First-principles data

Crystal  Case  Functional  Substitution energy [eV]
A15 IrTi₃  Co_Ti defect, 1 in 24  DFT (PBEsol)  -0.22